DFT results

Calculations on Lu2OSeF2 [R-3m, No. 166] with SevenNet-l3i5 (machine-learned potential) yield a shear modulus (Hill average) of 45.85 GPa, a Young's modulus (Hill average) of 121.5 GPa, an elastic constant C11 of 182.5 GPa, an elastic constant C12 of 106.3 GPa, an elastic constant C13 of 72.84 GPa and an elastic constant C33 of 173.7 GPa.